Simulation summary

[SevenNet-0 (machine-learned potential)] Sr4RhTaO8 in C2/m, +6.75% shear strain between [100] and [010]: energy relative to the unstrained cell = 9.888 meV/atom, shear stress = 3.251 GPa
[DFT (PBE)] zinc-blende AlP in F-43m, biaxially strained by +0.8% in the (111) plane: lattice constant a = 5.528 Å, density = 2.280 g/cm³, mean distance to the nearest neighbour = 2.385 Å, shortest distance from Al to its first shell of neighbours = 2.385 Å, longest distance from Al to its first shell of neighbours = 2.396 Å, strain normal to the (111) plane = -0.405 % [expt.: unstrained AlP (F-43m): a = 5.45 Å (300 K); unstrained AlP (cubic, F-43m): density 2.4 g/cm³ (300 K)]
[revTPSS] WSnO5 in Pm (remark: doubtful: it includes the strain energy of another functional's geometry): formation energy = -1.68 eV per atom
[DFT (PBE)] Tl6NbAsSe8 in P-43m, -3% biaxial strain in the (001) plane: computed smallest direct gap = 0.842 eV